compound & symmetry & functional & result \\
\hline
PdSe8Cl2 & Pbca & r²SCAN+rVV10 & chlorine electric field gradient (V_zz) 16.4 ×10²¹ V/m²; EFG asymmetry parameter η at the Cl site 0.15; Cl NQCC (absolute value) 32.5 MHz; highest zero-field quadrupole resonance frequency of the Cl nuclei 16.3 MHz \\
Zn2FeMn & I4/mmm & r²SCAN & zinc electric field gradient (V_zz) -3.69 ×10²¹ V/m²; EFG asymmetry parameter η at the Zn site 0.00; Zn NQCC (absolute value) 10.9 MHz; highest zero-field quadrupole resonance frequency of the Zn nuclei 3.27 MHz \\